| formula | system | functional | remark | result |
|---|---|---|---|---|
| Si(110), with one H on each top Si atom | band of the antisymmetric deformation of CH3 bonded to Si (6 modes per cell) at the reacting site after the step Si-H* + SiMe3(NMe2) → Si-SiMe3* + HNMe2, 1.3 nm² cell | PBEsol | the product may have lower forms | intensity-weighted mean harmonic frequency 1370 1/cm |
| α-quartz SiO2 | As(Si)–C(O) pair, charge 0, C1 symmetry, local vibrational mode: the highest of 2, mainly a stretch of O-C | HSE06 at r2SCAN's lattice | its lab check passed, but had no case like this | wave number within the harmonic approximation 1360 1/cm |